At the hybrid DFT (HSE06) level, Ag2UF6 [P-62m] shows a computed energy gap of 3.0 eV.